Computed values

- Zn2SiO4 (Pbca): HSE06 calculated band gap E_g 4.65 eV; vs measured: Zn2SiO4 (willemite, R-3): band gap = 5.4 eV
- orthorhombic Ca2SnO4(010) on a zircon-type ZrSiO4(110) substrate, lattice match 2: r²SCAN+rVV10 work of separation 1.19 J/m2, shortest nearest-neighbor distance across the interface 2.07 Å, interface dipole potential -2.85 eV